Calculated properties

hexagonal Ti4CdSnC2 (space group #187); DFT (PBE); density of states within about 0.2 eV of the Fermi level: 0.428 states/eV per atom
YMg2 (space group Fd-3m); DFT (PBEsol); density of states within about 0.2 eV of the Fermi level: 1.122 states/eV per atom
hexagonal Cr2SbTe (space group #187); DFT (PBEsol); density of states within about 0.2 eV of the Fermi level: 0.578 states/eV per atom; mean Fermi velocity: 4.162 10⁵ m/s; spin polarisation near the Fermi level: 29.12 %; largest spin moment on one atom: 2.909 μB
trigonal CoAuCu (space group #156); rSCAN; density of states within about 0.2 eV of the Fermi level: 0.589 states/eV per atom; largest spin moment on one atom: 2.017 μB
monoclinic PbWS2Se2 (space group #10); DFT (LDA) (remark: doubtful); density of states within about 0.2 eV of the Fermi level: 0.355 states/eV per atom
RuNiSi4 (space group R-3m); SCAN; density of states within about 0.2 eV of the Fermi level: 0.325 states/eV per atom
TaWS2Se2 (space group P-6m2); PBE+D3(BJ); density of states within about 0.2 eV of the Fermi level: 0.453 states/eV per atom
YCI, freestanding sheet, under an in-plane biaxial strain of +2.4%; DFT (LDA); density of states within about 0.2 eV of the Fermi level: 0.290 states/eV per atom; energy relative to the unstrained cell: 6.683 meV/atom; mean in-plane stress, positive in tension: 2.325 N/m